Within LAK on r2SCAN geometries, a Zn atom (bonded to 4 O and 1 H; to 4 O without the defect; 1.94 Å from the defect) at an O vacancy holding one H (charge -1; as H on metal; the missing O was bonded to 1 In, 2 Ga and 1 Zn; nearest metals Zn at 1.6 Å, In at 2.0 Å, Ga at 2.3 Å, In at 3.2 Å and Ga at 3.4 Å) in low-density amorphous InGaZnO4 (5.24 g/cm³) (remark: such values missed their lab check; a learned potential made the glass; it may ionize in a larger cell; metals trap two of the electrons, and in HSE06 such forms are almost never as stable as charge +1) is found to have a QCC C_Q for Zn-67 of 39.7 MHz.